With PBEsol, we obtain for rhombohedral Hf2 N4 Y1 Zr1 [No. 166] a shear elastic modulus of 160 GPa and a modulus of elasticity in tension of 395 GPa. With r2SCAN, we obtain for Y2O2Te [I4/mmm] a shear elastic modulus of 42 GPa and a modulus of elasticity in tension of 109 GPa. Calculations on Ba2ZnSF4 [Amm2] with r2SCAN yield a shear elastic modulus of 25 GPa and a modulus of elasticity in tension of 67 GPa. Calculations on MnFe3GeAs3 [Pm] with r2SCAN yield a shear elastic modulus of 67 GPa and a modulus of elasticity in tension of 159 GPa. Calculations on M-GdTaO₄ with r2SCAN yield a shear elastic modulus of 73 GPa and a modulus of elasticity in tension of 190 GPa. Calculations on SrLaSiO3N [Pnma] with r2SCAN yield a shear elastic modulus of 38.3 GPa and a modulus of elasticity in tension of 104 GPa. Calculations on scheelite-type RbReO₄ with r2SCAN yield a shear elastic modulus of 11 GPa and a modulus of elasticity in tension of 27 GPa. With r2SCAN, we obtain for monoclinic La4 Ni3 O12 [No. 12] a shear elastic modulus of 63 GPa and a modulus of elasticity in tension of 166 GPa.